Task: estimate the binary-encounter-Bethe (BEB) theory on G0W0 levels//ωB97X-D3(BJ) result for gaseous BMe(OMe)2 (name: dimethoxy(methyl)borane) (remark: not checked against measurements).
Answer: Maxwellian-averaged ionization rate coefficient at an electron temperature of 2 eV 1.8e-16 m³/s, Maxwellian-averaged ionization rate coefficient at an electron temperature of 3 eV 1.8e-15 m³/s, Maxwellian-averaged ionization rate coefficient at an electron temperature of 5 eV 1.5e-14 m³/s and Maxwellian-averaged ionization rate coefficient at an electron temperature of 10 eV 8.7e-14 m³/s

Task: estimate the PBEsol on HSE06 geometries result for a substitutional B impurity at the Al site next to a substitutional O impurity at the N site in wurtzite AlN (charge 0, spin 1/2, about Cs symmetry, nucleus: Al with 4 N at 1.87 to 1.92 Å, 3.09 Å from the atom with the most spin, mean of 2 alike).
Answer: net spin within the atom's Voronoi cell 0.014 electrons